DFT results

Calculations on CuInCl4 (P2/m, monoclinic) with PBE+D3(BJ) (remark: doubtful) yield an a-axis lattice constant of 5.793 angstrom.